Computed values

Compound & System & Functional & Remark & Vertical CTL (-1 → 0) referenced to the VBM of a-Al$_{2}$O$_{3}$ [eV] & Reorganisation energy released in charge state 0 after vertical charge transition from -1 [eV] & ΔQ between the relaxed geometries of charge states 0 and -1 [amu^½ Å] \\
\hline
H interstitial near the amorphous Al$_{2}$O$_{3}$/amorphous SiO$_{2}$ interface & 4.3 Å deep in the amorphous SiO$_{2}$ measured from interface #2, number of bonds: 1 to O for charge +1 e, 1 to Si for charge -1 e & HSE06 hybrid DFT & one site in one model; a metastable level; its rebonding leaves an atom further out short of a bond; the H stays a proton, with its electrons on the stack's own atoms; this method missed its lab check; includes rebonding & 0.81 & 2.73 & 9.2 \\